DFT results

[r²SCAN+rVV10] chalcopyrite CdGeAs2, (110) facet: EA (semi-local DFT) = 4.62 eV, E_vac − E_VBM (semilocal DFT) = 4.96 eV
[r2SCAN] ZnF2 (zinc fluoride) (space group P3121, trigonal): D_calc = 4.27 g/cm^3, energy above the lowest-energy combination of other phases = 165 meV atom⁻¹, E_coh = 3.50 eV/atom [lab value: ZnF2 (P42/mnm): cohesive energy = 244.8 kcal/mol; ZnF2 (tetragonal, P42/mnm): density = 4.84 g/cm³]
[r2SCAN] Ca4Al6O12S (space group I-43m): volume per atom = 16 Å^3/atom
[r2SCAN] ThCr2Si2-type Co2SmSi2: enthalpy of formation = -0.7 eV/atom
[r2SCAN] ThScGe (space group I4/mmm), (001) surface: surface energy per unit area = 1.1 J/m²
[r2SCAN] B2 MgY: D_calc = 3.39 g/cm^3, E_coh = 3.03 eV/atom, electronic DOS g(E_F) = 1.198 per eV per atom
[HSE06] cristobalite-type BAsO4 (space group I-4): theoretical E_g^dir = 7.28 eV
[the study of a defect (r²SCAN, against HSE06's band edges)] Rb2Pd3S4 (rubidium palladium sulfide) (space group Fmmm, orthorhombic), point defect P_S: ΔH_f of the defect at E_F = E_VBM + E_g/2 in its most favorable growth limit = 1.58 eV
[r2SCAN] SrBaSi2O6 (space group P21, monoclinic): theoretical energy band gap = 5.2 eV
[r²SCAN+rVV10] NaTaTe2 (sodium tantalum telluride) (space group P21/m, monoclinic): magnetization M = 0.0 μB per atom
[r²SCAN+D4] ThCO (space group C2/m, monoclinic): enthalpy of formation = -2.2 eV/atom
[r²SCAN+rVV10] NbRhSb (space group Pnma): magnetization M = 0.0 μB per atom
[r²SCAN+rVV10] HfHg (space group P4/mmm): magnetization M = 0.3 μB per atom
[r²SCAN+rVV10] BaIBr (space group Pnma, orthorhombic): enthalpy of formation = -2.4 eV/atom
[HSE06] ZnS (zinc sulfide) (space group P4/nmm, tetragonal): theoretical E_g^dir = 2.94 eV [lab value: ZnS (zinc blende, F-43m): band gap = 3.68 eV (direct, bulk)]
[r2SCAN] CaLu2O4 (calcium lutetium oxide) (space group Pnma, orthorhombic): enthalpy of formation = -3.6 eV/atom
[r2SCAN] Sc2O2Se (space group P63/mmc, hexagonal): magnetization M = 0.0 μB per atom
[r2SCAN] CaZnSi (space group P-6m2), (0001) surface: surface energy per unit area = 1.0 J/m²
[VASP (PBE-D3)] SiO2 (OFF framework, T = 355 K, p = 1 bar), undiluted SF6 feed: isosteric heat q_st = 41.3 kJ/mol, barrier to diffusion through the crystal = 0.704 RT
[HSE06] chalcopyrite ZnSiSb2: theoretical E_g^dir = 1.30 eV
[r2SCAN] Mg2V2O7 (magnesium vanadium oxide) (space group C2/m, monoclinic): theoretical energy band gap = 2.9 eV
[HSE06+D3] 2H-SnS2: magnetization M = 0.0 μB per atom
[HSE (33% exact exchange) with PBEsol spin-orbit shift] 10^18.7 cm⁻³ Zn-doped GaAs from growth at 800 °C and anion share 0.3: acceptor level E_A = 0.0236 eV
[PBE] MgOs (space group P4/nmm): volume per atom = 17 Å^3/atom
[HSE06] Li2ZrI6 (lithium zirconium iodide) (space group R-3, rhombohedral): theoretical energy band gap = 2.6 eV
[r2SCAN] Li2BaTh3Ge4 (lithium barium thorium germanide) (space group R-3m, rhombohedral): volume per atom = 26 Å^3/atom
[r2SCAN] Pt3Tl2P (platinum thallium phosphide) (space group P6/mmm, hexagonal): magnetization M = 0.0 μB per atom
[r²SCAN+rVV10] BiHgO2Cl (space group R-3m): D_calc = 7.80 g/cm^3, energy above the lowest-energy combination of other phases = 218 meV atom⁻¹, E_coh = 2.92 eV/atom
[HSE06] ZnGeWO6 (space group P312, trigonal): theoretical E_g^dir = 3.99 eV
[our DFT code (PBEsol)] HfO2: monoclinic HfO2 with 1 N and 1 O added, in charge state −1, structure 3fd321: energy relative to the starting structure = -2.34 eV
[our DFT code (PBEsol)] Al2O3: α-Al2O3 with 1 Hf and 1 Mg added, and 3 Al removed, in charge state −1, structure 9d2044: energy relative to the starting structure = 1.28 eV
[r2SCAN] Pb3Ta4O13 (space group R3m): magnetization M = 0.0 μB per atom